Formula; Symmetry; Theory; Isochoric specific heat at 298 K [J/(g K)]
MgHgSe2; P-4m2; r²SCAN+rVV10; 0.246
Na3B3O5(OH)2; Pnma; DFT (r2SCAN); 0.996
Ruddlesden-Popper Sr2TiO4; I4/mmm; DFT (r2SCAN); 0.499
Ba3Ca2Si2N6; C2/c; DFT (r2SCAN); 0.394
CaLu2O4; Pnma; DFT (r2SCAN); 0.317
CaTiN2; Pmmn; DFT (r2SCAN); 0.650
Na2PdS2; Cmc21; DFT (r2SCAN); 0.534
Ge(TeO3)2; P21/c; DFT (r2SCAN); 0.389